| Formula | Space group | Case | Theory | E_ads(CH₄, molecular) (MLIP energies and geometries) [eV] |
|---|---|---|---|---|
| barium niobium oxide Ba₈Nb₇O₂₄ | P3̄m1, trigonal | (0001) facet | PET-MAD | -0.34 |
| indium chromium selenide InCr₄Se₈ | F4̄3m, cubic | (100) facet | PET-MAD | -0.16 |
| Fe-Pd compound FePd₈ | I4/mmm, tetragonal | (301) facet | PET-MAD | -0.29 |
| calcium manganese oxide Ca₂Mn₃O₈ | C2/m, monoclinic | (311̄) facet | PET-MAD | -0.30 |